* In3Bi2 [P-3m1]: HSE06 hybrid DFT cell volume per atom 32.7 Å^3/atom
* Sr2LaNbO6 [I4/m]: HSE06 hybrid DFT lowest zone-centre optic mode frequency (negative when imaginary) -126.1 cm-1